Computed values

We ran HSE06 on a (10-10)-oriented film of CHfNbSn (thickness of about 8 Å, with substitution of the outermost Sn by Al) and found that its density of states within about 0.2 eV of the Fermi level is 0.563 states/eV per atom.
We ran mBEEF on the (001) Ba2Bi4Mg2Sc surface (C2/m, monoclinic) (film 21.6 angstroms in thickness) and found that its density of states within about 0.2 eV of the Fermi level is 0.255 states/eV per atom.